Formula & Space group & System & Method & Remark & E$_{vac}$ − E$_{VBM}$ [eV] \\
\hline
Bi$_{3}$SbSeTe$_{5}$ & - & sheet & GGA-PBEsol & doubtful & 5.41 \\
rubidium lanthanum chloride (RbLaCl$_{4}$) & R-3m, rhombohedral & (11-20)-oriented surface, film thickness 5.1 Å & GGA-PBE & - & 7.01 \\